DFT results

According to rev-vdW-DF2, Si-terminated hexagonal MoSi2(10-11) with subsurface interstitial F (adsorbate density 9.8 F nm⁻² (7/cell), lowest-energy position of the weakest-bound atom for depths from 2.15 to 4.3 Å, remaining adsorbates on the surface) (remark: metastable, as a structure with a displaced host atom lies lower) has a largest displacement of a host atom (in the cell, from all its F atoms together) of 1.34 Å and a strain energy of the host lattice (in the cell, from all its F atoms together) of 5.63 eV.
At the rev-vdW-DF2 level, atomic F on the Rh(211) stepped surface (weakest-bound of 4 F_ads per cell (5.6 nm⁻²), lowest-energy site, the rest coadsorbed) shows a largest displacement of a host atom (in the cell, from all its F atoms together) of 0.21 Å and a strain energy of the host lattice (in the cell, from all its F atoms together) of 0.32 eV.